compound	space group	theory	volume [Å³/atom]
Cl6 In2 K1 Ti1	R3	DFT (PBEsol)	28.8